Simulation summary

## barium bismuth nickel oxide (Ba2Bi2NiO6) (space group Ccc2)
r2SCAN+U results
net spin moment: 0.0 μB/atom